Calculated properties

Formula; Symmetry; Functional; Cell volume per atom [Å3/atom]
Co3InC; Pm-3m; GGA-PBE; 11.2